Within HLE16, Cs<sub>2</sub>SnBrI<sub>3</sub> (space group Immm) is found to have a m<sub>e</sub>* of 0.22 m_0.
ScTiNi4 (space group F-43m) was studied in r²SCAN+rVV10, where its V/N equals 13 Å³/atom.